Computed values

SiON wet-etch step in which HF₂⁻ cleaves the Si-N bond of the model cluster Si(OSiH₃)₃-NHSiH₃ in water, associative pathway, 3 additional explicit waters, etchant concentration 1 mol/L
functional: LC-ωPBE-D3(BJ)/SMD//B3LYP-D4
remark: this method missed its lab check; ωB97M-V's Si-N barriers are far below those from measured etch rates
activation free energy at 25 °C (largest rise from the reactants or any earlier minimum): 54.0 kJ mol⁻¹
log10 of the reaction rate per bond in 1/s from the Eyring equation at 25 °C with 1 M etchant: 3.3

breaking of the germanium-hydrogen bond in Ge(GeH₃)₂(SiH₃)-H (a molecular model of SiGe) by the F⁻ ion in water, 3 additional explicit water molecules, 1 M etchant, direct pathway without adduct formation
functional: LC-ωPBE-D3(BJ)/SMD//B3LYP-D4
remark: this method missed its lab check; ωB97M-V's barriers for Ge and SiGe are far above those from measured etch rates
activation free energy at 25 °C (largest rise from the reactants or any earlier minimum): 182.0 kJ mol⁻¹
log10 of the reaction rate per bond in 1/s from the Eyring equation at 25 °C with 1 M etchant: -19.1

the aqueous cleavage of the Si-N bond of Si(NH2)2-NH in the ring Si(NH2)2NH(SiH2NH)3 (a cluster model of silicon nitride) by HF, 3 further explicit waters, etchant at 1 mol/L, an alternative to the lowest path found, associative path
functional: LC-ωPBE-D3(BJ)/SMD//B3LYP-D4
remark: this method missed its lab check; ωB97M-V's Si-N barriers are far below those from measured etch rates
activation free energy at 25 °C (largest rise from the reactants or any earlier minimum): 67.5 kJ mol⁻¹

H₃PO₄-promoted aqueous-phase hydrolysis of the Si-O linkage in the Si(OSiH₃)₂F-OSiH₃ cluster representing SiO₂, associative pathway, 3 additional explicit waters, etchant concentration 1 mol/L
functional: LC-ωPBE-D3(BJ)/SMD//B3LYP-D4
remark: this method missed its lab check
activation free energy at 25 °C (largest rise from the reactants or any earlier minimum): 61.4 kJ mol⁻¹
log10 of the reaction rate per bond in 1/s from the Eyring equation at 25 °C with 1 M etchant: 2.0

aqueous cleavage of the Si-N bond of SiH3-NHSiH3 (a cluster model of hydrogen-rich nitride or polysilazane) by F⁻, associative pathway, 3 additional explicit waters, etchant concentration 1 mol/L
functional: r²SCAN-D4/SMD//B3LYP-D4
remark: this method missed its lab check; rough, as its top isn't a saddle; ωB97M-V's Si-N barriers are far below those from measured etch rates
activation free energy at 25 °C (largest rise from the reactants or any earlier minimum): 69.9 kJ mol⁻¹
log10 of the reaction rate per bond in 1/s from the Eyring equation at 25 °C with 1 M etchant: 0.5

F⁻-induced Si–Si bond scission in the silicon model cluster SiH₂(OH)–SiF₃ in water, associative pathway, 3 additional explicit waters, etchant concentration 1 mol/L
functional: r²SCAN-D4/SMD//B3LYP-D4
remark: this method missed its lab check
activation free energy at 25 °C (largest rise from the reactants or any earlier minimum): 23.8 kJ mol⁻¹
log10 of the reaction rate per bond in 1/s from the Eyring equation at 25 °C with 1 M etchant: 8.6

the aqueous cleavage of the Si-F bond of Si(SiH3)3-F (a cluster model of silicon after a halogen's etch) by acid hydrolysis with H3O⁺, no further explicit waters, etchant at 1 mol/L, direct path with no adduct
functional: PBE0-D3(BJ)/SMD//B3LYP-D4
remark: this method missed its lab check; with so few waters the separated reactants lie too high, so the etchant seems too reactive
activation free energy at 25 °C (largest rise from the reactants or any earlier minimum): 180.7 kJ mol⁻¹
log10 of the reaction rate per bond in 1/s from the Eyring equation at 25 °C with 1 M etchant: -18.9

breaking of the Ge-O bond in a cluster model of SiGe oxide, Ge(OH)₂F-OSiH₃, on reaction with HCl in the aqueous phase, 3 additional explicit water molecules, 1 M preassociated etchant, associative pathway
functional: PBE0-D3(BJ)/SMD//B3LYP-D4
remark: this method missed its lab check
activation free energy at 25 °C (largest rise from the reactants or any earlier minimum): 32.1 kJ mol⁻¹
log₁₀(k_TST/s⁻¹) per bond (25 °C, [preassociated etchant] = 1 M): 7.2

aqueous cleavage of the Si-H bond of Si(SiH3)3-H (a cluster model of silicon) by acid hydrolysis with H3O⁺, 3 additional explicit water molecules, 1 M etchant, direct pathway without adduct formation
functional: ωB97M-V/SMD//B3LYP-D4
remark: this method missed its lab check; probably too high, as the hydronium must stay beside the bond
activation free energy at 25 °C (largest rise from the reactants or any earlier minimum): 137.2 kJ mol⁻¹
log10 of the reaction rate per bond in 1/s from the Eyring equation at 25 °C with 1 M etchant: -11.2
log_10 of the second-order transition-state theory rate constant per bond in M⁻¹ s⁻¹ (25 °C, dilute limit): -11.2

reaction of HF₂⁻ with the SiGe oxide model cluster SiF₃-OGe(OH)₃ in water that breaks the Si–O bond, associative pathway, 3 additional explicit waters, etchant concentration 1 mol/L
functional: r²SCAN-D4/SMD//B3LYP-D4
remark: this method missed its lab check
activation free energy at 25 °C (largest rise from the reactants or any earlier minimum): 26.2 kJ mol⁻¹
log10 of the reaction rate per bond in 1/s from the Eyring equation at 25 °C with 1 M etchant: 8.2

cleavage of the Ge–O bond by H₂O₂ (O–O bond retained) in water for the GeCl(OH)₂-OGeH₃ cluster model of GeO₂, associative pathway, 3 additional explicit waters, etchant concentration 1 mol/L
functional: ωB97M-V/SMD//B3LYP-D4
remark: this method missed its lab check
activation free energy at 25 °C (largest rise from the reactants or any earlier minimum): 48.8 kJ mol⁻¹
log10 of the reaction rate per bond in 1/s from the Eyring equation at 25 °C with 1 M etchant: 4.3
log_10 of the second-order transition-state theory rate constant per bond in M⁻¹ s⁻¹ (25 °C, dilute limit): 4.3

acid-hydrolytic rupture of the Si–N linkage of Si(NHSiH₃)(NH₂)₂-NHSiH₃ (a molecular model of silicon nitride) by H₃O⁺ in aqueous media, associative pathway, 3 additional explicit waters, etchant concentration 1 mol/L
functional: PBE0-D3(BJ)/SMD//B3LYP-D4
remark: this method missed its lab check; probably overstates the barrier, as another protonated group would leave first; ωB97M-V's Si-N barriers are far below those from measured etch rates
activation free energy at 25 °C (largest rise from the reactants or any earlier minimum): 60.2 kJ mol⁻¹
log10 of the reaction rate per bond in 1/s from the Eyring equation at 25 °C with 1 M etchant: 2.2

cleavage of the Al–O bond by H₂O₂ (O–O bond retained) in water for the Al(OH)F(H₂O)-OAl(OH)₂(H₂O) cluster model of Al₂O₃, 3 extra explicit H2O, [etchant] = 1 M, incoming ligand coordinates to the metal first
functional: LC-ωPBE-D3(BJ)/SMD//B3LYP-D4
remark: this method missed its lab check; the metal has fewer neighbors than in many solids, so may react far more easily than its film; the metal may hold too few waters; ωB97M-V's barriers on metals are below measured ones; forms with a further bridge, which can be much lower, were left out
activation free energy at 25 °C (largest rise from the reactants or any earlier minimum): 41.9 kJ mol⁻¹
log10 of the reaction rate per bond in 1/s from the Eyring equation at 25 °C with 1 M etchant: 5.5

reaction in which HF cleaves the Si–O bond of the borosilicate glass model fragment SiF₃-OB(OH)₂ in an aqueous medium, associative pathway, 3 additional explicit waters, etchant concentration 1 mol/L
functional: ωB97M-V/C-PCM//B3LYP-D4
remark: this method missed its lab check
activation free energy at 25 °C (largest rise from the reactants or any earlier minimum): 37.1 kJ mol⁻¹
log10 of the reaction rate per bond in 1/s from the Eyring equation at 25 °C with 1 M etchant: 6.3

Si-O bond breaking by acid hydrolysis (H₃O⁺, aqueous) in the Si(OH)₃-OSi(OH)₃ cluster model of SiO₂, no further explicit waters, etchant at 1 mol/L, associative path
functional: LC-ωPBE-D3(BJ)/SMD//B3LYP-D4
remark: this method missed its lab check; with so few waters the separated reactants lie too high, so the etchant seems too reactive
activation free energy at 25 °C (largest rise from the reactants or any earlier minimum): 93.1 kJ mol⁻¹
log10 of the reaction rate per bond in 1/s from the Eyring equation at 25 °C with 1 M etchant: -3.5

aqueous cleavage of the Sn-O bond of Sn(CH3)(OH)2-OSn(OH)2CH3 (a cluster model of a tin-oxo resist) by two HF, with 3 extra waters treated explicitly, 1 mol L⁻¹ preassembled etchant, metal first coordinates the incoming group
functional: ωB97M-V/C-PCM//B3LYP-D4
remark: this method missed its lab check; the metal has fewer neighbors than in many solids, so may react far more easily than its film; the metal may hold too few waters; ωB97M-V's barriers on metals are below measured ones; forms with a further bridge, which can be much lower, were left out
activation free energy at 25 °C (largest rise from the reactants or any earlier minimum): 46.0 kJ mol⁻¹
log₁₀(k_TST/s⁻¹) per bond (25 °C, [preassociated etchant] = 1 M): 4.7

HF-induced Si-Si cleavage of the SiGe model cluster SiH₂(OH)-Si(GeH₃)₃ in water, 3 extra explicit H2O, [etchant] = 1 M, associative alternative to the lowest pathway found
functional: PBE0-D3(BJ)/SMD//B3LYP-D4
remark: this method missed its lab check
activation free energy at 25 °C (largest rise from the reactants or any earlier minimum): 75.1 kJ mol⁻¹

Si(OSiH₃)₃-OH + 2 HF reaction (aqueous, Si-O cleavage, SiO₂ cluster model), 3 additional explicit water molecules, 1 M preassociated etchant, associative pathway
functional: ωB97M-V/C-PCM//B3LYP-D4
remark: this method missed its lab check
activation free energy at 25 °C (largest rise from the reactants or any earlier minimum): 76.6 kJ mol⁻¹
log₁₀(k_TST/s⁻¹) per bond (25 °C, [preassociated etchant] = 1 M): -0.6

the aqueous cleavage of the Si-O bond of Si(OSiH3)F2-OSiH3 (a cluster model of SiO2) by HCl, 3 further explicit waters, etchant at 1 mol/L, its parts already together, associative path
functional: ωB97M-V/SMD//B3LYP-D4
remark: this method missed its lab check
activation free energy at 25 °C (largest rise from the reactants or any earlier minimum): 89.6 kJ mol⁻¹
log₁₀(k_TST/s⁻¹) per bond (25 °C, [preassociated etchant] = 1 M): -2.9

oxidation by aqueous peracetic acid (PAA) of the Ge–Ge bond in germanium modeled as a GeH(GeH₃)F–GeH₃ cluster, with 3 extra water molecules treated explicitly, 1 mol L⁻¹ etchant, oxidation via a multistep mechanism
functional: r²SCAN-D4/SMD//B3LYP-D4
remark: this method missed its lab check; ωB97M-V's barriers for Ge and SiGe are far above those from measured etch rates
activation free energy at 25 °C (largest rise from the reactants or any earlier minimum): 69.7 kJ mol⁻¹
log10 of the reaction rate per bond in 1/s from the Eyring equation at 25 °C with 1 M etchant: 0.6

aqueous cleavage of the Si-N bond of Si(NH2)2-NH in the ring Si(NH2)2NH(SiH2NH) (a cluster model of silicon nitride) by water, pure water, 3 explicit water molecules added, via the associative pathway
functional: ωB97M-V/C-PCM//B3LYP-D4
remark: this method missed its lab check; ωB97M-V's Si-N barriers are far below those from measured etch rates
activation free energy at 25 °C (largest rise from the reactants or any earlier minimum): 77.7 kJ mol⁻¹
common logarithm of the transition-state theory (TST) rate per bond per second in pure water at 25 °C: -0.8

aqueous oxidation of the Si-Si bond of SiH(OSiH3)(SiH3)-SiH3 (a cluster model of silicon's native oxide) by H2O2, with 3 extra water molecules treated explicitly, 1 mol L⁻¹ etchant, oxidation via a multistep mechanism
functional: LC-ωPBE-D3(BJ)/SMD//B3LYP-D4
remark: this method missed its lab check
activation free energy at 25 °C (largest rise from the reactants or any earlier minimum): 103.3 kJ mol⁻¹
log10 of the reaction rate per bond in 1/s from the Eyring equation at 25 °C with 1 M etchant: -5.3

aqueous-phase scission of the gallium–nitrogen bond in GaCl₂(H₂O)-NH₂ (a molecular model for GaN) by HCl, with 3 extra waters treated explicitly, 1 mol L⁻¹ preassembled etchant, metal first coordinates the incoming group
functional: ωB97M-V/SMD//B3LYP-D4
remark: this method missed its lab check; the metal has fewer neighbors than in many solids, so may react far more easily than its film; the metal may hold too few waters; ωB97M-V's barriers on metals are below measured ones
activation free energy at 25 °C (largest rise from the reactants or any earlier minimum): 49.6 kJ mol⁻¹
log₁₀(k_TST/s⁻¹) per bond (25 °C, [preassociated etchant] = 1 M): 4.1

aqueous cleavage of the Si-O bond of Si(OH)3-OPO(OH)2 (a cluster model of phosphosilicate glass) by HF with H3O⁺, 3 additional explicit water molecules, 1 M preassociated etchant, associative pathway
functional: ωB97M-V/SMD//B3LYP-D4
remark: this method missed its lab check
activation free energy at 25 °C (largest rise from the reactants or any earlier minimum): 31.8 kJ mol⁻¹
log₁₀(k_TST/s⁻¹) per bond (25 °C, [preassociated etchant] = 1 M): 7.2

Si–N bond cleavage by F⁻ in the silicon nitride cluster model Si(OH)₃-N(SiH₃)₂ in aqueous solution, 3 extra explicit H2O, [etchant] = 1 M, associative alternative to the lowest pathway found
functional: ωB97M-V/SMD//B3LYP-D4
remark: this method missed its lab check; ωB97M-V's Si-N barriers are far below those from measured etch rates
activation free energy at 25 °C (largest rise from the reactants or any earlier minimum): 85.7 kJ mol⁻¹

Si–Si bond-breaking reaction of F⁻ with SiH₂(OH)-Si(SiH₃)₂GeH₃, a cluster model for SiGe, in water, associative pathway, 3 additional explicit waters, etchant concentration 1 mol/L
functional: r²SCAN-D4/SMD//B3LYP-D4
remark: this method missed its lab check
activation free energy at 25 °C (largest rise from the reactants or any earlier minimum): 33.5 kJ mol⁻¹
log10 of the reaction rate per bond in 1/s from the Eyring equation at 25 °C with 1 M etchant: 6.9

aqueous-phase scission of the germanium–silicon bond in Ge(SiH₃)(OH)₂-SiH₃ (a molecular model for SiGe) by HF, explicit solvation by 3 further H2O, 1 mol dm⁻³ etchant, direct mechanism involving no adduct, as an alternative to the lowest route found
functional: DLPNO-CCSD(T)/CBS//B3LYP-D4 plus ωB97M-V/SMD solvation
remark: this method missed its lab check; ωB97M-V's barriers for Ge and SiGe are far above those from measured etch rates
activation free energy at 25 °C (largest rise from the reactants or any earlier minimum): 163.2 kJ mol⁻¹

aqueous cleavage of the B-O bond of B(OH)2-OSi(OH)3 (a cluster model of borosilicate glass) by water (helped by acetic acid), associative pathway, 3 additional explicit waters, etchant concentration 1 mol/L
functional: r²SCAN-D4/SMD//B3LYP-D4
remark: this method missed its lab check
activation free energy at 25 °C (largest rise from the reactants or any earlier minimum): 39.5 kJ mol⁻¹
log10 of the reaction rate per bond in 1/s from the Eyring equation at 25 °C with 1 M etchant: 5.9

aqueous cleavage of the Si-O bond of Si(CH3)3-OSi(OH)3 (a cluster model of a silylated oxide or low-k film) by HF with H3PO4, direct mechanism with no adduct intermediate, 3 additional explicit waters, preformed etchant complex at 1 mol/L
functional: r²SCAN-D4/SMD//B3LYP-D4
remark: this method missed its lab check
activation free energy at 25 °C (largest rise from the reactants or any earlier minimum): 88.0 kJ mol⁻¹
log₁₀(k_TST/s⁻¹) per bond (25 °C, [preassociated etchant] = 1 M): -2.6

aqueous cleavage of the Si-N bond of Si(SiH3)(NH2)2-NHSiH3 (a cluster model of silicon-rich nitride) by H3PO4, associative pathway, 3 additional explicit waters, etchant concentration 1 mol/L
functional: LC-ωPBE-D3(BJ)/SMD//B3LYP-D4
remark: this method missed its lab check; probably overstates the barrier, as another protonated group would leave first; ωB97M-V's Si-N barriers are far below those from measured etch rates
activation free energy at 25 °C (largest rise from the reactants or any earlier minimum): 61.4 kJ mol⁻¹
log10 of the reaction rate per bond in 1/s from the Eyring equation at 25 °C with 1 M etchant: 2.0

solution-phase Si-Si bond oxidation of Si(SiH₃)(OH)₂-SiH₃ (Si cluster model, oxidizer: H₂O₂, solvent: water), 3 additional explicit water molecules, 1 M etchant, stepwise oxidation, alternative to the lowest pathway found
functional: ωB97M-V/C-PCM//B3LYP-D4
remark: this method missed its lab check
activation free energy at 25 °C (largest rise from the reactants or any earlier minimum): 97.6 kJ mol⁻¹

attack of HCl(aq) that breaks the Si–N bond of SiF₃-NHSiH₃ (a cluster representing silicon nitride), 3 extra explicit H2O, [preassociated etchant] = 1 M, associative alternative to the lowest-energy path found
functional: ωB97M-V/C-PCM//B3LYP-D4
remark: this method missed its lab check; ωB97M-V's Si-N barriers are far below those from measured etch rates
activation free energy at 25 °C (largest rise from the reactants or any earlier minimum): 76.3 kJ mol⁻¹